charge-compensated Gd-doped tetragonal HfO2 (P42/nmc) with Gd on 6.25% of cation sites and vacancies on 1.56% of O sites, polar-phase (001) in-plane lattice, ε∥ = +2%, this phase in its lowest-energy epitaxial orientation, single quasirandom Hf30Gd2O63 supercell
functional: r²SCAN+rVV10
remark: the tetragonal cell is distorted, and is tetragonal only on average
mean Bader charge of Gd: 2.23 e

amorphous In-Ga-Zn oxide (In:Ga:Zn = 1:1:4), O atom (bonded to 1 In and 3 Zn; 3.09 Å from the defect) at an O vacancy (charge 0; the missing O was bonded to 1 In and 3 Zn; nearest metals Zn at 1.5 Å, Zn at 1.6 Å, Zn at 1.6 Å, In at 2.4 Å and Zn at 3.6 Å)
functional: LAK on r²SCAN geometries
remark: such values missed their lab check; a learned potential made the glass
quadrupole coupling C_Q of ¹⁷O: 1.22 MHz